## Ag2CuAsO4 in P1, no. 1
hybrid DFT (HSE06) results
calculated band gap: 1.13 eV

## SrIn2 in P6_3/mmc, no. 194
optB86b-vdW results
average volume per atom: 29.2 Å^3/atom